| Compound | Symmetry | System | Functional | Result |
|---|---|---|---|---|
| AlPSe4 | C2 | neutral Se-on-P antisite defect, 36-atom cell | HSE06@PBE | theoretical largest energy gap near the Fermi level 1.147 eV; theoretical highest occupied to lowest unoccupied eigenvalue gap 0.678 eV; total magnetic moment per cell 0.997 μB; max. atomic spin moment m_s 0.093 μB |
| SnGe2Si3N8 | Pm | neutral Sn interstitial, 42-atom cell | PBE0 | theoretical largest energy gap near the Fermi level 3.261 eV; theoretical highest occupied to lowest unoccupied eigenvalue gap 3.261 eV |